DFT (PBEsol) predicts that V₂Mn₄GeSi (P4/mmm) (remark: without LO-TO splitting) has a highest phonon wavenumber at q = 0 (without LO–TO splitting) of 374 cm^-1. PET-OMat-S (machine-learned potential) predicts that CaLaGaGe (Amm2) (remark: without LO-TO splitting) has a highest phonon wavenumber at q = 0 (without LO–TO splitting) of 189 cm^-1. PET-MAD-S 1.6 (machine-learned potential) predicts that ScSnBr₅ (Immm) (remark: without LO-TO splitting) has a highest phonon wavenumber at q = 0 (without LO–TO splitting) of 218 cm^-1. MACE-MPA-0 (machine-learned potential) gives Mg₃Au₄Ga (P4/mmm) (remark: without LO-TO splitting) a highest phonon wavenumber at q = 0 (without LO–TO splitting) of 251 cm^-1.